HSE06+D3 run on CrOF in Pmn21 finished: magnetic moment per atom = 0.00 μB/atom
r2SCAN run on Na5Ca2Al(PO4)4 in Cc finished: magnetic moment per atom = 0.00 μB/atom